Calculated properties

According to r²SCAN, K2Y2NpO6 in C2/m has an electron mass (along b) of 5.7 m_e and an electron mass (along a) of 9.3 m_e.

At the r²SCAN level, LiCe2CuO2Se2 in P-4m2 shows an electron mass (in the ab plane) of 1.5 m_e and an electron mass (along c) of 29 m_e.

At the r2SCAN+rVV10 level, Ba2BiMnS5 in Cmc2_1 shows an electron mass (along c) of 1.2 m_e, an electron mass (along a) of 1.2 m_e and an electron mass (along b) of 6.4 m_e.

At the r2SCAN+U level, Mg2CrF6 in P4_2/mnm shows an electron mass (in the ab plane) of 3.6 m_e.

At the r2SCAN+rVV10 level, C16H13Br2NO in P2_1/m shows an electron mass (at 5° from [101]) of 2.6 m_e, an electron mass (along b) of 4.2 m_e and an electron mass (at 16° from [10−1]) of 19 m_e.

At the r2SCAN+rVV10 level, Cs2IBr in R-3m shows an electron mass (in the ab plane) of 0.38 m_e and an electron mass (along c) of 0.37 m_e.

According to r²SCAN, Na3In3RuO8 in R-3m has an electron mass (in the ab plane) of 5.7 m_e.

According to r2SCAN+U+rVV10, CoMn2O6 in C2/m has an electron mass (along b) of 0.84 m_e, an electron mass (at 2° from the normal to the ab plane) of 1.3 m_e and an electron mass (at 2° from a) of 2.2 m_e.

At the r²SCAN level, Pr2Ti2O5S2 in I4/mmm shows an electron mass (in the ab plane) of 0.62 m_e.

At the r2SCAN+U+rVV10 level, RbYNiCl6 in P312 shows an electron mass (in the ab plane) of 26 m_e and an electron mass (along c) of 24 m_e.

According to r²SCAN, Bi2MgRuO6 in P2_1/c has an electron mass (along b) of 3.0 m_e, an electron mass (at 15° from c) of 9.6 m_e and an electron mass (at 15° from the normal to the bc plane) of 32 m_e.

At the r2SCAN+U level, Na5NiO2(CO3) in Pmm2 shows an electron mass (along b) of 0.61 m_e, an electron mass (along a) of 0.84 m_e and an electron mass (along c) of 1.1 m_e.